formula, space group, system, functional, remark, result
alpha-germanium telluride, -, Nb substituting for Ge (NbGe), DD-RSH-CAM, a charge may not be stable; this method missed its lab check, most positive stable charge state 1 e; lowest value of q among the stable charge states 0.00 e
cubic scandium oxide, -, "Zr substituting for Sc (ZrSc), on the 8a site with 6 O neighbours at a mean 2.12 Å", hybrid DFT (HSE06), this method missed its lab check, most positive stable charge state 1 e; lowest value of q among the stable charge states -1 e
rutile titanium dioxide, -, F in an interstitial position (F_i), DD-RSH-CAM, a lower state may be missing; the guest may have taken a host atom's site; this method missed its lab check, most positive stable charge state 1 e
ZnTe (zinc telluride), -, Mo in an interstitial position (Mo_i), DD-RSH-CAM, a lower state may be missing; a charge may not be stable; this method missed its lab check, most positive stable charge state 3 e
2H-WSe2, P63/mmc, Li on W's site, hybrid DFT (HSE06), a lower state may be missing, most positive stable charge state 0.00 e
trigonal tellurium, -, substitutional Ge atom (GeTe), DD-RSH-CAM, a further charge may be stable; this method missed its lab check, most positive stable charge state 0.00 e; lowest value of q among the stable charge states -2 e
rutile magnesium fluoride, -, Ge substituting for Mg (GeMg), hybrid DFT (HSE06), -, most positive stable charge state 2 e; lowest value of q among the stable charge states -1 e
alpha-Si3N4, P31c, "Al on Si's site, on the 6c site with 4 N neighbours at a mean 1.73 Å", DD-RSH-CAM, a lower state may be missing; the carriers may be the host's own; a charge may not be stable; a further charge may be stable; this method missed its lab check, most positive stable charge state 1 e
triclinic ordered GeSe0.75S0.25, "P-1, No. 2", "C substituting for S (CS), an ordered alloy", r²SCAN+rVV10 with HSE06 band edges, a further charge may be stable, most positive stable charge state 0.00 e; lowest value of q among the stable charge states -2 e
4H-silicon carbide, -, "O substituting for C (OC), on the 2b site with 4 Si neighbours at a mean 1.88 Å", DD-RSH-CAM, a further charge may be stable, most positive stable charge state 2 e; lowest value of q among the stable charge states 0.00 e
2H-tungsten disulfide, -, Sn substituting for S (SnS), hybrid DFT (HSE06), -, most positive stable charge state 0.00 e; lowest value of q among the stable charge states -2 e
sinoite (disilicon dinitride oxide), -, As substituting for N (AsN), r²SCAN with HSE06 band edges, a further charge may be stable, most positive stable charge state 2 e; lowest value of q among the stable charge states -2 e
GaP (gallium phosphide), -, Cl substituting for P (ClP), r²SCAN with HSE06 band edges, -, most positive stable charge state 2 e
rhombohedral ZnInGaO4 (indium gallium zinc oxide), "R3m, No. 160", Ge substituting for In (GeIn), hybrid DFT (HSE06), this method missed its lab check, most positive stable charge state 1 e; lowest value of q among the stable charge states 0.00 e
HfSiO4, I41/amd, interstitial H, DD-RSH-CAM, a lower state may be missing; this method missed its lab check, most positive stable charge state 1 e; lowest value of q among the stable charge states -1 e
baddeleyite (zirconia), -, Ar in an interstitial position (Ar_i), DD-RSH-CAM, the carriers may be the host's own; a lower state may be missing; a charge may not be stable; the guest may have taken a host atom's site; a further charge may be stable; this method missed its lab check, most positive stable charge state 4 e